First-principles data

When Y2Zn2AsSbO2 [P4mm, no. 99] is calculated with r2SCAN, the directionally averaged hole effective mass (harmonic mean) is 0.319 mₑ. When Lu4N2TeSSe [Cm, no. 8] is calculated with PBEsol, the electron effective mass m* is 0.47 mₑ.